Computed values

Within PET-OMat-S (machine-learned potential), Sn2Zn3Pt3 (Pmm2, no. 25) (uniaxial strain ∥ [100]: -2.4%) is found to have an E_strained − E_unstrained of 1.783 meV/atom and a uniaxial stress σ (positive in tension) of -1.203 GPa. Within rigid-ion Morse (force field), TiGeSiO6 (P2, no. 3) (under biaxial strain of -1% in the (001) plane) is found to have an E_strained − E_unstrained of 1.553 meV/atom and a ⟨σ∥⟩ (tension positive) of -1.486 GPa.